crystal	case	method	remark	result
a Si dangling bond (backed by three Si) near the interface of HfSiO4 on Si(001)	0.5 Å into the Si from interface 2, the lower (001) face of Si against HfSiO4, total charge 0, reaction: Si-H → bare Si + H in a nearby bond	HSE06	one path at one site in one model; this method missed its lab check	E_TS − E_IS 2.51 eV; activation energy of the reverse reaction 0.60 eV; ΔE_rxn 1.91 eV
Si dangling bond (Si₂O back-bonds) near the interface of SiO2 with Si0.75Ge0.25(001) strained to the Si lattice	0.7 Å into the Si0.75Ge0.25 from interface 2, total charge 0, reaction: Si-H → H in one of that atom's back bonds	RPBE	one path at one site in one model; the same calculation in HSE06 missed its lab check	E_TS − E_IS 1.71 eV
a regular Si-Si bond near the interface of Si4O5N2 on Si(001)	1.0 Å into the Si from interface 1, total charge 0, reaction: among the atoms of Si-Si + HCl, a step that breaks Si-Si and Cl-H and forms Si-H, Si-Cl and Si-H	r²SCAN	one path at one site in one model; a more direct path may be much lower; not checked against measurements	E_TS − E_IS 1.06 eV; activation energy of the reverse reaction 0.82 eV
O-vacancy defect near the interface of an amorphous SiO2 film on amorphous InGaZnO4 (model #2)	3.2 Å into the amorphous InGaZnO4 from interface 1, total charge +2, reaction: H in the O vacancy + H on a nearby anion → the vacancy + H2	r²SCAN	one path at one site in one model; not checked against measurements	E_TS − E_IS 1.99 eV
a regular Si-O bond near the interface of SiO2 on the polar faces of GaN	1.3 Å into the amorphous SiO2 from interface 1, the Ga face, (0001), of GaN against SiO2, total charge 0, reaction: Si-O + HF → Si-F + H-O	RPBE	one path at one site in one model; not checked against measurements	E_TS − E_IS 2.00 eV; activation energy of the reverse reaction 2.19 eV; ΔE_rxn -0.18 eV
an O dangling bond (backed by one Si) near the interface of SiO2 on Si(001)	3.8 Å into the amorphous SiO2 from interface 1, total charge 0, reaction: O-H + H′2 → O-H′ + HH′	HSE06	one path at one site in one model; the reactants have a lower arrangement; this method missed its lab check	E_TS − E_IS 2.79 eV; ΔE_rxn -0.09 eV
an O vacancy near the interface of nitrided SiO2 on the polar faces of 4H-SiC	0.4 Å into the amorphous SiO2 from interface 1, the Si face, (0001), of 4H-SiC against nitrided SiO2, total charge 0, reaction: Si-Si + H2 → Si-H + H-Si	r²SCAN+rVV10	one path at one site in one model; may include a change elsewhere in the stack; not checked against measurements	E_TS − E_IS 1.83 eV; activation energy of the reverse reaction 2.17 eV; ΔE_rxn -0.34 eV
a-HfO2/a-InGaZn4O7 interface with a nearby oxygen vacancy	0.6 Å into the amorphous InGaZn4O7 from interface 1, total charge 0, reaction: the O vacancy + H2 → 2 H on its cations	HSE06	one path at one site in one model; the H2 is bound to the site; the reactants have a lower arrangement; not checked against measurements	E_TS − E_IS 0.07 eV
regular Si-N bond near the interface of Si3N4 on the polar faces of GaN	1.1 Å into the amorphous Si3N4 from interface 2, the N face, (000-1), of GaN against Si3N4, total charge 0, reaction: Si-N + H2 → Si-H + H-N	HSE06	one path at one site in one model; the bonds that change differ from those named; not checked against measurements	E_TS − E_IS 2.35 eV; activation energy of the reverse reaction 2.36 eV; ΔE_rxn -0.01 eV